Q: What does r2SCAN on HSE06 geometries give for the Na_{Mg}-V_{O} associate in magnesium monoxide (charge 0, spin 1/2, about C4v symmetry, nucleus: Mg with 5 O at 2.02 to 2.10 Å, 3.13 Å from the atom with the most spin, mean of 4 alike)?
A: The CQ(²⁵Mg) is 5.86 MHz and the local spin population from Voronoi analysis is 0.121 electrons.

Q: What does PBEsol on HSE06 geometries give for Mg on Al's site next to Mg on Al's site in α-Al2O3 (R-3c) (charge 0, spin 1, about Ci symmetry, nucleus: Mg with 6 O at 1.90 to 2.25 Å, part of the defect, 2.01 Å from the atom with the most spin, mean of 2 alike)?
A: The CQ(²⁵Mg) is -5.73 MHz and the local spin population from Voronoi analysis is 0.003 electrons.

Task: estimate the r2SCAN on HSE06 geometries result for the Mg_{C}-N_{C} associate in cubic diamond (carbon) (charge +1, spin 1, about C3v symmetry, nucleus: Mg with 1 N at 1.80 Å and 11 C at 1.87 to 2.55 Å, part of the defect, 1.87 Å from the atom with the most spin).
Answer: CQ(²⁵Mg) -15.6 MHz and local spin population from Voronoi analysis 0.121 electrons

Q: What does DD-PBE0 on HSE06 geometries give for Mg on B's site next to a vacancy of N in h-BN (P63/mmc) (at the measured lattice, charge -1, spin 1/2, about Cs symmetry, nucleus: Mg with 3 N at 1.91 to 2.34 Å, part of the defect, 2.36 Å from the atom with the most spin)?
A: The CQ(²⁵Mg) is 17.8 MHz and the local spin population from Voronoi analysis is 0.089 electrons.

Q: What does r2SCAN on HSE06 geometries give for the Mg_{Hf}-Si_{Hf} associate in monoclinic hafnium(IV) oxide (charge -1, spin 1/2, about C1 symmetry, nucleus: Mg with 6 O at 2.06 to 2.30 Å, part of the defect, 3.1 Å from the atom with the most spin) (remark: this charge is never the stable one)?
A: The CQ(²⁵Mg) is 8.48 MHz and the local spin population from Voronoi analysis is 0.001 electrons.

Q: What does r2SCAN on HSE06 geometries give for the Mg_{In}-V_{P} associate in indium monophosphide (charge +1, spin 1/2, about C3v symmetry, nucleus: Mg with 3 P at 2.46 Å, part of the defect, 4.65 Å from the atom with the most spin) (remark: this charge is never the stable one)?
A: The CQ(²⁵Mg) is 23.6 MHz and the local spin population from Voronoi analysis is 0.044 electrons.

Task: estimate the DD-PBE0 on HSE06 geometries result for Ge on Ga's site next to Mg on Ga's site in β-Ga2O3 (C2/m) (charge +1, spin 1/2, on the Ga site with 4 O at a mean 1.84 Å and the Ga site with 6 O at a mean 2.00 Å, about C1 symmetry, nucleus: Mg with 6 O at 1.99 to 2.11 Å, part of the defect, 2.1 Å from the atom with the most spin).
Answer: CQ(²⁵Mg) -4.65 MHz and local spin population from Voronoi analysis -0.003 electrons

Q: What does HSE give for the Ga_{In}-Mg_{In} associate in c-diindium trioxide (charge 0, spin 1/2, on the In site with 6 O at a mean 2.18 Å and the In site with 6 O at a mean 2.19 Å, about C1 symmetry, nucleus: Mg with 6 O at 2.09 to 2.19 Å, part of the defect, 2.15 Å from the atom with the most spin) (remark: a lower, rearranged state exists)?
A: The CQ(²⁵Mg) is -4.42 MHz, the ηQ is 0.67, the local spin population from Voronoi analysis is -0.007 electrons, the PAW-sphere s spin population of the atom is -0.002 electrons and the local p-channel spin population (PAW-sphere projection) is -0.001 electrons.

Task: estimate the r2SCAN on HSE06 geometries result for the Mg_{Ti}-Mg_{Ti} associate in rutile titanium(IV) oxide (charge -1, spin 1/2, about C1 symmetry, nucleus: Mg with 6 O at 1.90 to 2.07 Å, part of the defect, 2.07 Å from the atom with the most spin) (remark: this charge is never the stable one; the sign means little, as η is near 1).
Answer: CQ(²⁵Mg) 4.06 MHz

Task: estimate the DD-PBE0 on HSE06 geometries result for the Ge_{Al}-Mg_{Al} associate in aluminium nitride (charge +1, spin 1/2, about Cs symmetry, nucleus: Mg with 4 N at 1.99 to 2.20 Å, part of the defect, 2.2 Å from the atom with the most spin).
Answer: CQ(²⁵Mg) 20.6 MHz and local spin population from Voronoi analysis 0.028 electrons

Task: estimate the HSE result for the F_{N}-Mg_{Ga} associate in gallium mononitride (charge 0, spin 1/2, about C1 symmetry, nucleus: Mg with 1 F at 1.99 Å and 3 N at 2.01 to 2.02 Å, part of the defect, 3.32 Å from the atom with the most spin) (remark: this charge is never the stable one).
Answer: CQ(²⁵Mg) 15.7 MHz, ηQ 0.18, local spin population from Voronoi analysis 0.030 electrons, PAW-sphere s spin population of the atom 0.001 electrons and local p-channel spin population (PAW-sphere projection) 0.002 electrons